Computed values

[r²SCAN] tetragonal Ra2Cu2CmNbO8 [P4/mmm]: electron mass (in the ab plane) = 0.71 m_e, electron mass (along c) = 9.9 m_e
[r²SCAN] orthorhombic Fe3Pt13 [Amm2]: computed band gap = 0.0 eV
[r²SCAN] Ta13Nb3 [Amm2]: resistivity times mean free path along worst axis = 4.80 ×10⁻¹⁶ Ω m²
[r²SCAN] monoclinic ThZrN2Te [P2_1/m]: mean Bader basin volume (Th) = 20.6 Å³, mean Bader basin volume (Zr) = 13.0 Å³, mean Bader basin volume (N) = 14.7 Å³, mean Bader basin volume (Te) = 42.8 Å³
[r²SCAN] orthorhombic Bi2ZnO5 [Pbca]: electrons per atom (filled shells, O 2p) = 5.0, band centre from the valence band top (filled shells, O 2p) = -2.58 eV
[r²SCAN] monoclinic Mg2ZrPd8 [C2/m]: unscreened plasma energy of free electrons = 3.36 eV, least unscreened plasma energy over polarisations = 2.86 eV, lowest plasmon = 9.11 eV, plasmonic quality −ε1/ε2 at 633 nm = 0.04, sunlight absorbed by an opaque piece = 39 %, daylight through a 10 nm film = 20 %
[r²SCAN] tetragonal Ni4Ir3 [I4/mmm]: elastic constant (C11) = 468 GPa, elastic constant (C12) = 161 GPa, elastic constant (C13) = 198 GPa, elastic constant (C33) = 305 GPa, elastic constant (C44) = 178 GPa, elastic constant (C66) = 131 GPa
[r²SCAN] trigonal Y3PtAg2 [P-3m1]: plasma frequency = 4.12 eV, rms Fermi velocity = 5.51 ×10⁵ m/s, resistivity times mean free path = 16.9 ×10⁻¹⁶ Ω m², lowest plasma frequency = 4.11 eV, highest plasma frequency = 4.13 eV, resistivity times mean free path along best axis = 16.5 ×10⁻¹⁶ Ω m²
[r2SCAN with spin–orbit coupling] cubic ordered Mg0.125Cd0.875Te [F-43m]: valence spin splitting = 0.00 meV, conduction spin splitting = 0.00 meV
[r²SCAN] tetragonal Hf3Mn2Cu [P4/mmm]: unscreened plasma energy of free electrons = 4.79 eV, least unscreened plasma energy over polarisations = 4.01 eV, lowest plasmon = 16.60 eV, plasmonic quality −ε1/ε2 at 633 nm = 0.04, sunlight absorbed by an opaque piece = 43 %, daylight through a 10 nm film = 36 %
[r²SCAN] orthorhombic Hf3TiPt2N [Immm]: interband ε2 (0.5 eV) = 25, interband ε2 (0.75 eV) = 33, interband ε2 (1 eV) = 34, interband ε2 (1.25 eV) = 34, interband ε2 (1.5 eV) = 26, interband ε2 (2 eV) = 20
[r²SCAN] trigonal CaPtSbO6 [P-31c]: mean spins with what they induce (Pt) = 1 μB